formula, space group, system, method, remark, highest phonon wavenumber at q = 0 (without LO–TO splitting) [cm⁻¹]
Rb2Na2SeTe, P4mm, -, PET-OMat-S (machine-learned potential), without LO-TO splitting, 180
Zn5S2Se2Te, R3m, -1.5% biaxial strain in the (10-10) plane, Stillinger-Weber (force field), without LO-TO splitting, 437
tin lead silicide Sn2PbSi5, #111, -2.25% uniaxial strain along [001], PET-MAD-S 1.6 (machine-learned potential), without LO-TO splitting, 428
NaLiZn2I6, Cm, -, PET-MAD-S 1.6 (machine-learned potential), without LO-TO splitting, 224
SrCuO6I, #149, "+1.5% uniaxial strain along [1-100], other dimensions held", SevenNet-0+D3(BJ) (machine-learned potential), without LO-TO splitting, 634
Pb4GeSe2Te3, #160, -, PET-OMat-S (machine-learned potential), without LO-TO splitting, 153
vanadium nickel silicide VNi2Si2, #139, on the lattice of TaNi2Si2, PBEsol, without LO-TO splitting, 569
intermetallic CdCu, #123, -, HSE06, without LO-TO splitting, 159
intermetallic MgIr3, #44, at 12 GPa, HSE06, without LO-TO splitting, 372
Ge6SiO8, #216, -, MACE-MPA-0 (machine-learned potential), without LO-TO splitting, 806
intermetallic CuPt2Zn, #119, -, PET-OMat-S (machine-learned potential), without LO-TO splitting, 185
intermetallic LuMo5, #123, on the lattice of LaMo5, r²SCAN, without LO-TO splitting, 233
L12-ordered AgCu3, -, on the lattice of PdCu3, LDA, without LO-TO splitting, 266
MgLi2SiSe4, #121, -, PET-OMAD-S (machine-learned potential), without LO-TO splitting, 439
SnB2TiS6, #148, -, HSE06, without LO-TO splitting, 831
intermetallic Ti2Sn, #194, at 4 GPa, PBEsol, without LO-TO splitting, 301
sodium yttrium osmium hydride NaYOsH6, #216, at 4 GPa, r²SCAN, without LO-TO splitting, 2026
SrScAu2Ga2, P-3m1, on the lattice of SrYAu2Ga2, PBEsol, without LO-TO splitting, 201
indium aluminum phosphide In2AlP3, #156, -, r²SCAN, without LO-TO splitting, 433
Hf4ZrS9Te, #156, "+3% uniaxial strain along [11-20], other dimensions held", r2SCAN+D3(BJ), without LO-TO splitting, 339
BiSAt, P21/m, +1.5% uniaxial strain along [100], r2SCAN+D3(BJ), without LO-TO splitting, 251
Lu2CS, #194, -, HSE06, without LO-TO splitting, 579
Hf3TiRh2, P4mm, -, HSE06, without LO-TO splitting, 271
cesium rubidium potassium chloride CsRbK2Cl4, #10, -, WC, without LO-TO splitting, 157
Mg2Pb4TeSSe4, #12, -, PBEsol, without LO-TO splitting, 207
aluminum indium arsenide Al3InAs4, #215, at 1.5 GPa, BLYP, without LO-TO splitting, 349
Sn3S3Se2Te, #156, -, r2SCAN+rVV10, without LO-TO splitting, 330
calcium iridium copper silicide CaIrCuSi2, #119, -, PBEsol, without LO-TO splitting, 415
intermetallic Nb4Co3Ir, #139, "-4.5% uniaxial strain along [110], other dimensions held", PET-MAD-S 1.6 (machine-learned potential), without LO-TO splitting, 309
ZnLa2SiO6, #148, -, MACE-MPA-0 (machine-learned potential), without LO-TO splitting, 687
BiAsO4, I41/a, -1% biaxial strain in the (110) plane, r²SCAN, without LO-TO splitting, 814
aluminum telluride AlTe, #225, "+1.5% uniaxial strain along [001], other dimensions held", vdW-DF-C09, without LO-TO splitting, 151